Computed values

According to PBEsol on HSE06 geometries, the model's only N atom bonded to two Ga, one Al and one H in the Al0.25Ga0.75N in a stack of Al2O3 film on the Al0.25Ga0.75N(0001) substrate (remark: atoms' shifts narrowly missed their lab check; one small model of the interface; the glass has partly ordered) has an initial-state N 1s binding-energy shift (relative to the mean line inside the Al0.25Ga0.75N) of 0.22 eV.